At the r2SCAN level, interstitial H in amorphous InGaZnO4 (charge +1, as a hydroxyl whose O is bonded to Ga at 2.09 Å, In at 2.11 Å, Zn at 2.23 Å, with the next O 1.74 Å from H) (remark: a learned potential made the glass; this method's wavenumbers just missed their lab check) shows a ν_O-H (harmonic) of 3206 cm⁻¹, an O–H bond distance of 0.991 Å and a Bader charge on H of 0.62 e.
At the r2SCAN level, interstitial hydrogen in amorphous indium zinc oxide (In:Zn = 1:1) (charge -1 (hydroxyl), O–Zn bond lengths 1.96, 2.03 and 2.04 Å, H to next O 1.49 Å) (remark: a learned potential made the glass; this method's wavenumbers just missed their lab check) shows a ν_O-H (harmonic) of 2427 cm⁻¹, an O–H bond distance of 1.031 Å and a Bader charge on H of 0.64 e.
According to r2SCAN, interstitial hydrogen in amorphous indium gallium oxide (In:Ga = 3:1) (charge state q = +1, hydroxyl with r(O–In) = 2.19, 2.21 Å and r(H···O) = 2.05 Å to the next O) (remark: a learned potential made the glass; this method's wavenumbers just missed their lab check) has a ν_O-H (harmonic) of 3621 cm⁻¹, an O–H bond distance of 0.972 Å and a Bader charge on H of 0.58 e.
According to r2SCAN, interstitial H in amorphous In-Ga oxide (In:Ga = 2:1) (charge +1, as a hydroxyl whose O is bonded to In at 2.17 Å, In at 2.20 Å, In at 2.44 Å, with the next O 1.54 Å from H) (remark: a learned potential made the glass; this method's wavenumbers just missed their lab check) has a ν_O-H (harmonic) of 2665 cm⁻¹, an O–H bond distance of 1.020 Å and a Bader charge on H of 0.63 e.
At the r2SCAN level, H at an interstitial site in amorphous In-Ga-Zn oxide (In:Ga:Zn = 1:3:2 at. ratio) (q = +1, hydroxyl, d(O–Ga) = 2.01 Å, d(O–Zn) = 2.14 Å, d(O–In) = 2.33 Å, d(H···O) = 2.14 Å to the next O) (remark: a learned potential made the glass; this method's wavenumbers just missed their lab check) shows a ν_O-H (harmonic) of 3417 cm⁻¹, an O–H bond distance of 0.985 Å and a Bader charge on H of 0.62 e.
According to r2SCAN, H at an interstitial site in amorphous In-Ga-Zn oxide (In:Ga:Zn = 1:2:1 at. ratio) (+1 charge state, OH with O bonded to Zn×2 (2.02/2.19 Å) and In (2.21 Å), d(H···O) = 1.95 Å to the next O) (remark: a learned potential made the glass; this method's wavenumbers just missed their lab check) has a ν_O-H (harmonic) of 3482 cm⁻¹, an O–H bond distance of 0.978 Å and a Bader charge on H of 0.60 e.
According to r2SCAN, H at an interstitial site in amorphous In-Ga-Zn oxide (In:Ga:Zn = 1:1:4 at. ratio) (charge state q = -1, hydroxyl with r(O–Zn) = 1.99, 2.03 Å and r(H···O) = 2.36 Å to the next O) (remark: a learned potential made the glass; this method's wavenumbers just missed their lab check) has a ν_O-H (harmonic) of 3689 cm⁻¹, an O–H bond distance of 0.969 Å and a Bader charge on H of 0.57 e.
At the r2SCAN level, interstitial H in amorphous In-Ga-Zn oxide (In:Ga:Zn = 2:1:3) (charge -1, as a hydroxyl whose O is bonded to In at 2.17 Å, In at 2.24 Å, In at 2.45 Å, with the next O 1.93 Å from H) (remark: a learned potential made the glass; this method's wavenumbers just missed their lab check) shows a ν_O-H (harmonic) of 3468 cm⁻¹, an O–H bond distance of 0.979 Å and a Bader charge on H of 0.59 e.
At the r2SCAN level, H at an interstitial site in amorphous In-Ga-Zn oxide (In:Ga:Zn = 1:1:2 at. ratio) (q = -1, hydroxyl, d(O–Zn) = 1.95 Å, d(O–Ga) = 2.04 Å, d(O–In) = 2.62 Å, d(H···O) = 1.94 Å to the next O) (remark: a learned potential made the glass; this method's wavenumbers just missed their lab check) shows a ν_O-H (harmonic) of 3422 cm⁻¹, an O–H bond distance of 0.981 Å and a Bader charge on H of 0.60 e.
At the r2SCAN level, interstitial H in amorphous Ga-Zn oxide (Ga:Zn = 1:5) (charge +1, as a hydroxyl whose O is bonded to Ga at 1.90 Å, Zn at 2.19 Å, Zn at 2.41 Å, with the next O 1.76 Å from H) (remark: a learned potential made the glass; this method's wavenumbers just missed their lab check) shows a ν_O-H (harmonic) of 3226 cm⁻¹, an O–H bond distance of 0.991 Å and a Bader charge on H of 0.62 e.
At the r2SCAN level, H at an interstitial site in amorphous In-Ga-Zn oxide (In:Ga:Zn = 4:1:1 at. ratio) (hydroxyl on Ga and In (O–metal distances 1.92 and 2.08 Å in that order), charge +1, closest O to H outside the hydroxyl at 1.96 Å) (remark: a learned potential made the glass; this method's wavenumbers just missed their lab check) shows a ν_O-H (harmonic) of 3425 cm⁻¹, an O–H bond distance of 0.980 Å and a Bader charge on H of 0.62 e.
According to r2SCAN, interstitial hydrogen in amorphous indium zinc oxide (In:Zn = 2:1) (+1 charge state, OH with O bonded to Zn×2 (2.02/2.09 Å) and In (2.33 Å), d(H···O) = 2.71 Å to the next O) (remark: a learned potential made the glass; this method's wavenumbers just missed their lab check) has a ν_O-H (harmonic) of 3715 cm⁻¹, an O–H bond distance of 0.967 Å and a Bader charge on H of 0.54 e.
At the r2SCAN level, H at an interstitial site in amorphous In-Ga-Zn oxide (In:Ga:Zn = 2:2:1 at. ratio) (hydroxyl on Ga and In (O–metal distances 1.82 and 2.13 Å in that order), charge +1, closest O to H outside the hydroxyl at 1.49 Å) (remark: a learned potential made the glass; this method's wavenumbers just missed their lab check) shows a ν_O-H (harmonic) of 2751 cm⁻¹, an O–H bond distance of 1.010 Å and a Bader charge on H of 0.62 e.
At the r2SCAN level, interstitial hydrogen in amorphous indium gallium oxide (In:Ga = 1:5) (charge state q = +1, hydroxyl with r(O–Ga) = 1.87, 1.92 Å and r(H···O) = 1.79 Å to the next O) (remark: a learned potential made the glass; this method's wavenumbers just missed their lab check) shows a ν_O-H (harmonic) of 3320 cm⁻¹, an O–H bond distance of 0.984 Å and a Bader charge on H of 0.64 e.
At the r2SCAN level, H at an interstitial site in amorphous In-Ga-Zn oxide (In:Ga:Zn = 3:2:1 at. ratio) (hydroxyl on Ga and In (O–metal distances 1.86 and 2.21 Å in that order), charge -1, closest O to H outside the hydroxyl at 1.48 Å) (remark: a learned potential made the glass; this method's wavenumbers just missed their lab check) shows a ν_O-H (harmonic) of 2520 cm⁻¹, an O–H bond distance of 1.027 Å and a Bader charge on H of 0.64 e.
According to r2SCAN, H at an interstitial site in a-In₂O₃ (charge -1 (hydroxyl), O–In bond lengths 2.19, 2.34 and 2.37 Å, H to next O 1.81 Å) (remark: a learned potential made the glass; this method's wavenumbers just missed their lab check) has a ν_O-H (harmonic) of 3216 cm⁻¹, an O–H bond distance of 0.992 Å and a Bader charge on H of 0.62 e.
According to r2SCAN, H at an interstitial site in a-Ga₂O₃ (charge state q = +1, hydroxyl with r(O–Ga) = 1.86, 1.95 Å and r(H···O) = 1.62 Å to the next O) (remark: a learned potential made the glass; this method's wavenumbers just missed their lab check) has a ν_O-H (harmonic) of 2877 cm⁻¹, an O–H bond distance of 1.009 Å and a Bader charge on H of 0.63 e.
According to r2SCAN, H at an interstitial site in amorphous In-Ga-Zn oxide (In:Ga:Zn = 5:1:6 at. ratio) (+1 charge state, OH with O bonded to Zn×2 (2.04/2.22 Å) and In (2.52 Å), d(H···O) = 2.2 Å to the next O) (remark: a learned potential made the glass; this method's wavenumbers just missed their lab check) has a ν_O-H (harmonic) of 3670 cm⁻¹, an O–H bond distance of 0.970 Å and a Bader charge on H of 0.56 e.
At the r2SCAN level, interstitial hydrogen in amorphous indium zinc oxide (In:Zn = 5:1) (charge state +1, H forms a hydroxyl on an O with one Zn (1.96 Å) and two In neighbours (2.21, 2.39 Å), nearest other O 1.62 Å from H) (remark: a learned potential made the glass; this method's wavenumbers just missed their lab check) shows a ν_O-H (harmonic) of 2838 cm⁻¹, an O–H bond distance of 1.009 Å and a Bader charge on H of 0.62 e.
At the r2SCAN level, interstitial H in amorphous In-Ga-Zn oxide (In:Ga:Zn = 5:1:3) (charge -1, as a hydroxyl whose O is bonded to Zn at 2.02 Å, In at 2.30 Å, In at 2.55 Å, with the next O 2.15 Å from H) (remark: a learned potential made the glass; this method's wavenumbers just missed their lab check) shows a ν_O-H (harmonic) of 3587 cm⁻¹, an O–H bond distance of 0.975 Å and a Bader charge on H of 0.59 e.
According to r2SCAN, interstitial hydrogen in amorphous gallium zinc oxide (Ga:Zn = 1:1) (+1 charge state, OH with O bonded to Zn×2 (1.91/1.99 Å) and Ga (2.35 Å), d(H···O) = 1.69 Å to the next O) (remark: a learned potential made the glass; this method's wavenumbers just missed their lab check) has a ν_O-H (harmonic) of 3163 cm⁻¹, an O–H bond distance of 0.993 Å and a Bader charge on H of 0.61 e.
According to r2SCAN, interstitial H in amorphous In-Ga-Zn oxide (In:Ga:Zn = 3:1:1) (charge +1, as a hydroxyl whose O is bonded to Zn at 2.12 Å, In at 2.22 Å, In at 2.23 Å, with the next O 2.06 Å from H) (remark: a learned potential made the glass; this method's wavenumbers just missed their lab check) has a ν_O-H (harmonic) of 3563 cm⁻¹, an O–H bond distance of 0.975 Å and a Bader charge on H of 0.58 e.
According to r2SCAN, H at an interstitial site in amorphous In-Ga-Zn oxide (In:Ga:Zn = 10:1:1 at. ratio) (charge state q = +1, hydroxyl with r(O–In) = 2.18, 2.19 Å and r(H···O) = 1.83 Å to the next O) (remark: a learned potential made the glass; this method's wavenumbers just missed their lab check) has a ν_O-H (harmonic) of 3391 cm⁻¹, an O–H bond distance of 0.982 Å and a Bader charge on H of 0.60 e.
At the r2SCAN level, interstitial hydrogen in amorphous indium gallium oxide (In:Ga = 1:1) (charge state +1, H forms a hydroxyl on an O with one Ga (1.92 Å) and two In neighbours (2.21, 2.52 Å), nearest other O 2.47 Å from H) (remark: a learned potential made the glass; this method's wavenumbers just missed their lab check) shows a ν_O-H (harmonic) of 3699 cm⁻¹, an O–H bond distance of 0.969 Å and a Bader charge on H of 0.60 e.